Formula	Symmetry	Method	Average volume per atom [Å^3/atom]
As1 Cd1 Ge1 P1 Pb1	No. 1	HSE06 hybrid DFT	25